DFT results

- cubic In2O3 (space group Ia-3) in which Re replaces 3.12% of the In atoms (9.5×10²⁰ cm⁻³), periodic array of neutral dopants, site beside 6 O, at the undoped r2SCAN lattice, second-lowest competing form, moved to the site beside 6 O, site symmetry 2: DFT-r2SCAN (remark: not checked against measurements) energy relative to the preferred form with site symmetry -3 1.51 eV, mean nearest-neighbor distance of Re 2.044 Å, shortest nearest-neighbor distance of Re 1.997 Å, longest nearest-neighbor distance of Re 2.132 Å, displacement of Re from the lattice site 0.03 Å